r2SCAN predicts that triclinic Mg₂P₂O₇·2H₂O in P1 has a net magnetic moment of 0.00 μB per atom.